DFT results

Q: What does r²SCAN give for SrTi2O5 (space group C2, #5)?
A: The K0 is 137 GPa.

Task: estimate the r²SCAN result for CaIrAl4Si2 (space group P4/mmm, #123).
Answer: K0 102 GPa

Task: estimate the r²SCAN result for K2BrCl (space group R-3m, #166).
Answer: K0 17 GPa

Task: estimate the r²SCAN result for Fe3HfO8 (space group Immm, #71).
Answer: K0 163 GPa

Q: What does r2SCAN+rVV10 give for La5Ge2C2 (space group Pbam, #55)?
A: The K0 is 60 GPa.

Q: What does r2SCAN+rVV10 give for VIn7Ga8Sb16 (space group I-42m)?
A: The K0 is 51 GPa.

Q: What does r²SCAN give for CaCu2In (space group P63/mmc)?
A: The K0 is 47 GPa.

Q: What does r2SCAN+rVV10 give for Ba3CaZn2 (space group P4mm)?
A: The K0 is 17 GPa.

Task: estimate the r²SCAN result for Ca3SiO4Cl2 (space group P21/c, #14).
Answer: K0 45 GPa

Task: estimate the r²SCAN result for Yb3AlO (space group Pm-3m).
Answer: K0 68 GPa

Q: What does r²SCAN give for Mg7OsBe8Si16P32 (space group P1, #1)?
A: The K0 is 90 GPa.

Q: What does r²SCAN give for MgZn3Se4 (space group P-43m, #215)?
A: The K0 is 61 GPa.

Q: What does r²SCAN give for HfZrSeS5 (space group Pm)?
A: The K0 is 30 GPa.

Task: estimate the r2SCAN+U result for RaNiO3 (space group P63/mmc, #194).
Answer: K0 95 GPa

Q: What does r²SCAN give for TaRhGa (space group Pnma, #62)?
A: The K0 is 189 GPa.

Task: estimate the r²SCAN result for Th5Pd2 (space group C2/c, #15).
Answer: K0 70 GPa